Calculated properties

transition-state theory on rev-vdW-DF2//r2SCAN+rVV10 gives the reaction MoCl5 → MoCl4* + Cl* at a full inhibitor layer of butanal (bound by butanal → C4H7O* + ½ H2; 5.6 per nm²), less one molecule per cell, on clean TiN(100) (1.78 nm² cell, gas at 10 Pa) (remark: not checked against measurements; from a constrained structure, not a true saddle; its electronic state is in doubt; the adsorbed precursor is ionized, so this holds only at about one per cell; with estimated vibrations) a base-10 logarithm of the unimolecular rate constant from the adsorbed state in s⁻¹ at 400 °C of 5.8.
CCSD(T)//ωB97X-D3(BJ) predicts that the gas-phase ion-pair formation e⁻ + SiCpCl → SiCp⁺ + Cl⁻ + e⁻ (remark: not checked against measurements) has a thermochemical onset at 0 K of 5.91 eV.
DD-PBE0 on HSE06 geometries gives an O-site vacancy (V_O) in α-quartz SiO2 in P3221, #154 (charge +1, spin 1/2, about C1 symmetry, nucleus: Si with 4 O at 1.58 to 1.82 Å, part of the defect, 4.45 Å from the atom with the most spin) (remark: this charge is never the stable one) a site spin magnetisation (Voronoi-cell integration) of 0.001 electrons.
PBE0-D3(BJ)//ωB97X-D3(BJ) predicts that ion-pair production in the gas phase (e + Co(CO)2(NO) → Co(CO)2⁺ + NO⁻ + e) (remark: not checked against measurements) has a thermochemical onset at 0 K of 8.45 eV.